formula	space group	case	theory	remark	specific surface energy [J/m²]
W2GeSi	P-6m2	(11-20) surface, 4.7 Å film	PET-OMat-S (machine-learned potential)	-	1.83
6R-CaGe2	R-3m	(11-20) surface, 8.0 Å film	SevenNet-0 (machine-learned potential)	-	0.56
B19 TiPt	Pmma, orthorhombic	(100)-oriented surface, film thickness 4.6 Å	PET-MAD-S 1.6 (machine-learned potential)	-	1.76
Ca3BN3	P4/mmm, tetragonal	(110)-oriented surface, film thickness 12.5 Å	PBE	doubtful: it includes the strain energy of another functional's geometry	0.65